Computed values

According to HSE06, the C<sub>O</sub> defect in a-La<sub>18.18</sub>O<sub>63.64</sub>Si<sub>18.18</sub> (mean value for the sites sampled) (remark: this method failed its lab check; a learned potential made the glass) has a (−1/−2) thermodynamic transition level above the valence band edge of 3.75 eV, a (−1/−2) thermodynamic transition level below the conduction band edge of 2.09 eV, a (+1/−1) thermodynamic transition level above the valence band edge of 3.24 eV, a (+1/−1) thermodynamic transition level below the conduction band edge of 2.59 eV, a (0/−2) thermodynamic transition level above the valence band edge of 3.56 eV and a (0/−2) thermodynamic transition level below the conduction band edge of 2.27 eV.